Computed values

Formula	System	Method	Remark	Result
Ti(OMe)4 adsorbed on Ir(111), with a quarter layer of O in fcc hollows (2×2)	not dissociated, surface concentration 0.98E14 cm-2	r²SCAN+rVV10	not checked against measurements; counts from the monomer, though the vapour can be largely dimers; a bond of the surface opens	adsorbate binding energy Eb (more negative = stronger binding) -2.73 eV
EtSH adsorbed on hydroxylated bixbyite In2O3(111), with 3.4 bridging OH per nm²	coverage 0.56 per nm², intact	r²SCAN+rVV10	not checked against measurements; at best metastable, as a reacted form is lower in r2SCAN+rVV10	adsorbate binding energy Eb (more negative = stronger binding) -0.84 eV
HfCp(NMe2)3 adsorbed on bare amorphous InGaZnO4	not dissociated, surface concentration 0.86E14 cm-2	rev-vdW-DF2//r²SCAN+rVV10	not checked against measurements; one small patch, and a learned potential made the glass	adsorbate binding energy Eb (more negative = stronger binding) -2.95 eV
SF6 adsorbed on α-cristobalite SiO2(101) with 4.9 Si-CH3 per nm²	coverage 0.61 per nm², intact	HSE06-D3//r²SCAN+rVV10	not checked against measurements	adsorbate binding energy Eb (more negative = stronger binding) -0.20 eV
TaBr4 adsorbed on Si-terminated TaSi2(10-12)	-	RPBE//rev-vdW-DF2	the same calculation in rev-vdW-DF2 missed its lab check	adsorption energy ΔE_ads (exothermic negative) -1.41 eV; ΔEf (vs. Ta(s), HBr(g), H2(g)) -3.86 eV
Hf(OiPr)4 adsorbed on TiN(111), with a full layer of NH in the places of the next N	not dissociated, surface concentration 0.68E14 cm-2	vdW-DF2	not checked against measurements; an idealized termination; counts from the monomer, though the vapour can be largely dimers	adsorbate binding energy Eb (more negative = stronger binding) -0.68 eV
SiH3(NMe2) adsorbed on hydroxylated anatase TiO2(001), with 4.7 terminal OH per nm²	not dissociated, surface concentration 0.78E14 cm-2	RPA+rSE@PBEsol//r²SCAN+rVV10	not checked against measurements; the real surface's reconstruction is left out	adsorbate binding energy Eb (more negative = stronger binding) -1.40 eV
BMe3 adsorbed on bare Rh(111)	not dissociated, surface concentration 1.01E14 cm-2	r²SCAN+rVV10	this method missed its lab check	adsorbate binding energy Eb (more negative = stronger binding) -1.04 eV
SiHMe3 adsorbed on a free monolayer of h-BN	not dissociated, surface concentration 0.74E14 cm-2	r²SCAN+rVV10	not checked against measurements	adsorbate binding energy Eb (more negative = stronger binding) -0.30 eV
CH3CH2SH on pristine MgO(100)	not dissociated, surface concentration 0.71E14 cm-2	HSE06-D3//r²SCAN+rVV10	not checked against measurements	adsorbate binding energy Eb (more negative = stronger binding) -0.71 eV
CH3N(CH3)CH2C(CH3)O adsorbed on Ni-terminated δ-Ni2Si(100) (axes b < a < c)	-	RPBE//rev-vdW-DF2	the same calculation in rev-vdW-DF2 missed its lab check	adsorption energy ΔE_ads (exothermic negative) -0.53 eV; E_f (vs. CH4(g), H2O(g), NH3(g), H2(g)) 5.84 eV
BH3 adsorbed on Mo(110) already carrying 10.7 F adatoms per square nanometre	1.12 nm² surface supercell	r²SCAN+rVV10//rev-vdW-DF2	the same calculation in rev-vdW-DF2 missed its lab check on clean surfaces; the layer rearranges into a higher form than its reference, and a lower one may exist; the layer has a lower arrangement that the search missed	adsorption energy ΔE_ads (exothermic negative) -2.69 eV; ΔΔE_ads vs. clean surface (positive = weaker binding) 0.49 eV